Relaxed structures from a DFT study of the etch step *Zr + *NH2 + HBr(g) → *Zr-Br + NH3(g) (HBr turning NH2 into NH3; once the site has reacted with 2 HBr) on bare ZrN(100)

They can include metastable forms and reference structures, such as a clean host or a free molecule. Learned potentials proposed many of the starting structures, and made any amorphous part.

A slab (Br3N51Zr52), relaxed in r2SCAN+rVV10 with the first 52 atoms held:
106
Lattice="11.6696 0 0 0 11.6696 0 0 0 25" pbc="T T F"
N 0 0 6
Zr 2.244 0.449 6
N 4.488 0.898 6
Zr 6.732 1.346 6
N 8.977 1.795 6
Zr 11.221 2.244 6
N 1.795 2.693 6
Zr 4.04 3.142 6
N 6.284 3.591 6
Zr 8.528 4.04 6
N 10.772 4.488 6
Zr 1.346 4.937 6
N 3.591 5.386 6
Zr 5.835 5.835 6
N 8.079 6.284 6
Zr 10.323 6.732 6
N 0.898 7.181 6
Zr 3.142 7.63 6
N 5.386 8.079 6
Zr 7.63 8.528 6
N 9.874 8.977 6
Zr 0.449 9.425 6
N 2.693 9.874 6
Zr 4.937 10.323 6
N 7.181 10.772 6
Zr 9.425 11.221 6
Zr 0 0 8.289
N 2.244 0.449 8.289
Zr 4.488 0.898 8.289
N 6.732 1.346 8.289
Zr 8.977 1.795 8.289
N 11.221 2.244 8.289
Zr 1.795 2.693 8.289
N 4.04 3.142 8.289
Zr 6.284 3.591 8.289
N 8.528 4.04 8.289
Zr 10.772 4.488 8.289
N 1.346 4.937 8.289
Zr 3.591 5.386 8.289
N 5.835 5.835 8.289
Zr 8.079 6.284 8.289
N 10.323 6.732 8.289
Zr 0.898 7.181 8.289
N 3.142 7.63 8.289
Zr 5.386 8.079 8.289
N 7.63 8.528 8.289
Zr 9.874 8.977 8.289
N 0.449 9.425 8.289
Zr 2.693 9.874 8.289
N 4.937 10.323 8.289
Zr 7.181 10.772 8.289
N 9.425 11.221 8.289
Zr 1.355 4.962 10.547
N 11.662 0.008 10.613
Zr 2.237 0.432 10.584
N 4.487 0.901 10.619
Zr 6.735 1.335 10.563
N 8.975 1.791 10.621
Zr 11.215 2.232 10.56
N 1.789 2.7 10.615
Zr 4.04 3.154 10.574
N 6.281 3.585 10.624
Zr 8.517 4.044 10.567
N 10.779 4.484 10.614
Zr 5.823 5.832 10.575
N 8.075 6.298 10.616
Zr 10.34 6.75 10.605
N 0.904 7.17 10.642
Zr 3.123 7.628 10.572
N 5.387 8.085 10.635
Zr 7.643 8.543 10.556
N 9.867 8.974 10.621
Zr 0.45 9.412 10.572
N 2.716 9.868 10.621
Zr 4.947 10.335 10.558
N 7.182 10.77 10.649
Zr 9.428 11.203 10.585
N 3.587 5.394 10.656
Zr 11.66 0.066 12.814
Zr 4.471 0.901 12.779
N 6.721 1.367 12.845
Zr 8.97 1.779 12.781
Zr 1.802 2.684 12.77
Zr 6.276 3.603 12.783
Zr 10.75 4.496 12.768
N 1.314 4.898 12.75
Zr 8.103 6.277 12.773
N 3.179 7.678 12.805
Zr 5.386 8.076 12.785
N 7.649 8.521 12.829
Zr 9.814 8.954 12.831
Zr 2.756 9.899 12.813
N 4.913 10.321 12.827
N 2.249 0.465 12.929
N 11.217 2.233 12.88
N 4.043 3.157 12.902
N 8.512 4.026 12.905
Zr 3.583 5.409 12.9
N 5.839 5.839 12.906
Zr 0.948 7.068 12.93
N 9.421 11.226 12.879
N 10.338 6.716 12.958
Zr 7.196 10.785 12.956
Br 0.451 9.515 14.695
Br 2.429 6.053 15.403
Br 7.097 10.724 15.602

A slab (Br3N51Zr52), relaxed in r2SCAN+rVV10 with the first 52 atoms held:
106
Lattice="11.6696 0 0 0 11.6696 0 0 0 25" pbc="T T F"
N 0 0 6
Zr 2.244 0.449 6
N 4.488 0.898 6
Zr 6.732 1.347 6
N 8.977 1.795 6
Zr 11.221 2.244 6
N 1.795 2.693 6
Zr 4.04 3.142 6
N 6.284 3.591 6
Zr 8.528 4.04 6
N 10.772 4.488 6
Zr 1.347 4.937 6
N 3.591 5.386 6
Zr 5.835 5.835 6
N 8.079 6.284 6
Zr 10.323 6.732 6
N 0.898 7.181 6
Zr 3.142 7.63 6
N 5.386 8.079 6
Zr 7.63 8.528 6
N 9.874 8.977 6
Zr 0.449 9.425 6
N 2.693 9.874 6
Zr 4.937 10.323 6
N 7.181 10.772 6
Zr 9.425 11.221 6
Zr 0 0 8.289
N 2.244 0.449 8.289
Zr 4.488 0.898 8.289
N 6.732 1.347 8.289
Zr 8.977 1.795 8.289
N 11.221 2.244 8.289
Zr 1.795 2.693 8.289
N 4.04 3.142 8.289
Zr 6.284 3.591 8.289
N 8.528 4.04 8.289
Zr 10.772 4.488 8.289
N 1.347 4.937 8.289
Zr 3.591 5.386 8.289
N 5.835 5.835 8.289
Zr 8.079 6.284 8.289
N 10.323 6.732 8.289
Zr 0.898 7.181 8.289
N 3.142 7.63 8.289
Zr 5.386 8.079 8.289
N 7.63 8.528 8.289
Zr 9.874 8.977 8.289
N 0.449 9.425 8.289
Zr 2.693 9.874 8.289
N 4.937 10.323 8.289
Zr 7.181 10.772 8.289
N 9.425 11.221 8.289
Zr 4.914 10.332 10.546
N 0.007 0.023 10.621
Zr 2.248 0.431 10.573
Zr 6.719 1.347 10.573
N 8.972 1.794 10.62
Zr 11.21 2.253 10.558
N 1.789 2.695 10.635
Zr 4.042 3.129 10.575
N 6.29 3.588 10.624
Zr 8.541 4.043 10.563
N 10.774 4.49 10.65
Zr 1.331 4.95 10.556
N 3.576 5.382 10.615
Zr 5.83 5.825 10.567
N 8.083 6.282 10.621
Zr 10.34 6.736 10.586
N 0.901 7.174 10.622
Zr 3.126 7.646 10.605
N 5.39 8.087 10.614
Zr 7.642 8.522 10.561
N 9.866 8.969 10.611
Zr 0.462 9.426 10.57
N 2.705 9.881 10.642
N 7.174 10.766 10.614
Zr 9.441 11.213 10.585
N 4.481 0.894 10.656
N 4.974 10.291 12.75
Zr 11.644 0.063 12.813
N 2.197 0.483 12.807
Zr 8.973 1.777 12.78
N 11.223 2.219 12.827
Zr 1.798 2.693 12.785
Zr 6.271 3.585 12.783
N 8.507 4.028 12.845
N 1.353 4.957 12.828
Zr 3.599 5.41 12.772
Zr 8.095 6.278 12.781
Zr 0.92 7.121 12.832
Zr 5.379 8.056 12.768
Zr 9.806 8.967 12.813
Zr 7.189 10.778 12.77
Zr 4.466 0.892 12.904
N 6.717 1.351 12.9
N 4.036 3.145 12.905
N 5.85 5.82 12.907
N 10.32 6.727 12.879
N 7.64 8.524 12.881
Zr 2.807 9.924 12.925
N 9.41 11.225 12.93
Zr 10.758 4.502 12.956
N 3.157 7.645 12.956
Br 0.364 9.428 14.697
Br 3.853 11.443 15.409
Br 10.828 4.398 15.6

A slab (Br3N51Zr52), relaxed in r2SCAN+rVV10 with the first 52 atoms held:
106
Lattice="11.6696 0 0 0 11.6696 0 0 0 25" pbc="T T F"
N 0 0 6
Zr 2.244 0.449 6
N 4.488 0.898 6
Zr 6.732 1.347 6
N 8.977 1.795 6
Zr 11.221 2.244 6
N 1.795 2.693 6
Zr 4.04 3.142 6
N 6.284 3.591 6
Zr 8.528 4.04 6
N 10.772 4.488 6
Zr 1.347 4.937 6
N 3.591 5.386 6
Zr 5.835 5.835 6
N 8.079 6.284 6
Zr 10.323 6.732 6
N 0.898 7.181 6
Zr 3.142 7.63 6
N 5.386 8.079 6
Zr 7.63 8.528 6
N 9.874 8.977 6
Zr 0.449 9.425 6
N 2.693 9.874 6
Zr 4.937 10.323 6
N 7.181 10.772 6
Zr 9.425 11.221 6
Zr 0 0 8.289
N 2.244 0.449 8.289
Zr 4.488 0.898 8.289
N 6.732 1.347 8.289
Zr 8.977 1.795 8.289
N 11.221 2.244 8.289
Zr 1.795 2.693 8.289
N 4.04 3.142 8.289
Zr 6.284 3.591 8.289
N 8.528 4.04 8.289
Zr 10.772 4.488 8.289
N 1.347 4.937 8.289
Zr 3.591 5.386 8.289
N 5.835 5.835 8.289
Zr 8.079 6.284 8.289
N 10.323 6.732 8.289
Zr 0.898 7.181 8.289
N 3.142 7.63 8.289
Zr 5.386 8.079 8.289
N 7.63 8.528 8.289
Zr 9.874 8.977 8.289
N 0.449 9.425 8.289
Zr 2.693 9.874 8.289
N 4.937 10.323 8.289
Zr 7.181 10.772 8.289
N 9.425 11.221 8.289
N 11.662 0.013 10.624
Zr 2.233 0.447 10.585
N 4.485 0.896 10.633
Zr 6.736 1.331 10.563
N 8.985 1.793 10.627
Zr 11.236 2.236 10.556
N 1.794 2.694 10.647
Zr 4.025 3.137 10.563
N 6.278 3.581 10.627
Zr 8.528 4.038 10.568
N 10.779 4.482 10.621
Zr 1.354 4.929 10.555
N 3.588 5.386 10.62
Zr 5.834 5.833 10.57
N 8.078 6.294 10.616
Zr 10.331 6.748 10.601
N 0.898 7.162 10.606
Zr 3.124 7.639 10.598
N 5.39 8.084 10.622
Zr 7.637 8.543 10.553
N 9.861 8.978 10.614
Zr 0.447 9.429 10.562
N 2.713 9.885 10.614
Zr 4.944 10.33 10.557
N 7.18 10.768 10.649
Zr 9.427 11.209 10.586
Zr 11.661 0.071 12.824
Zr 4.472 0.897 12.791
Zr 8.968 1.778 12.781
N 11.213 2.227 12.824
N 4.06 3.15 12.849
Zr 6.287 3.598 12.776
Zr 10.766 4.499 12.782
N 1.344 4.963 12.819
Zr 3.591 5.407 12.783
Zr 8.101 6.273 12.773
Zr 0.912 7.117 12.812
Zr 5.374 8.072 12.783
N 7.643 8.516 12.816
Zr 9.802 8.958 12.823
Zr 2.756 9.88 12.813
N 4.91 10.322 12.825
N 2.247 0.456 12.889
N 6.722 1.362 12.856
N 8.521 4.023 12.907
N 5.848 5.825 12.904
N 10.324 6.724 12.942
N 3.153 7.63 12.942
N 9.423 11.224 12.886
Zr 1.81 2.685 12.956
Zr 7.191 10.782 12.956
Br 0.459 9.434 14.693
Br 1.695 2.845 15.595
Br 7.085 10.589 15.592
